[GGA-PBE] PtAu (P4/mmm) (remark: doubtful: it includes the strain energy of another functional's geometry): mixing enthalpy (reference states: Pt and Au, both in space group Fm-3m) = 77.77 meV atom⁻¹